DFT results

Calculations on rhombohedral ordered In0.4Al0.6P0.8Sb0.2 (R3m) with SevenNet-l3i5 (machine-learned potential) (remark: without LO-TO splitting) yield an ω_max(Γ) of 406 cm^-1. With r²SCAN, we obtain for Si2CSn (Fmm2) a largest Sn–ligand distance in the first coordination shell of 2.223 Å. Calculations on hexagonal ZnSrSi (P6_3/mmc) with r²SCAN yield an enthalpy of formation of -0.52 eV atom⁻¹. Calculations on BaSrMgMoO6 (F-43m) (at 5 GPa) with GGA-PBEsol yield a static εr of 26.6. With PET-OMat-S (machine-learned potential), we obtain for tetragonal Al2Pt5Gd (I4/mmm) a minimum optical phonon frequency ω_min at the Γ point (imaginary modes negative) of 71.49 cm^-1. With r2SCAN+rVV10+SOC, we obtain for monoclinic InYGe2O7 (C2) (biaxial ε∥ = +2%, (001) plane) a total energy per atom referenced to zero strain of 5.941 meV atom⁻¹ and an average in-plane stress (tensile positive) of 3.543 GPa. Calculations on Sr4SbAs (P4/mmm) with GGA-PBEsol yield a minimum optical phonon frequency ω_min at the Γ point (imaginary modes negative) of 56.49 cm^-1, a basal-plane resistivity due to electron-phonon scattering at 300 K of 26.82 uOhm cm, a phonon-limited electrical resistivity ρc at 300 K of 26.40 uOhm cm, an electron-phonon interaction constant lambda of 0.182 and an electronic mean free path at T = 300 K of 10.74 nm. Calculations on orthorhombic GaBiO3 (Pcca) (ε = +2.4% along [001], all other strain components zero) with PET-OMAD-S (machine-learned potential) yield a total energy per atom referenced to zero strain of 2.390 meV atom⁻¹ and a tension-positive uniaxial stress of 2.370 GPa.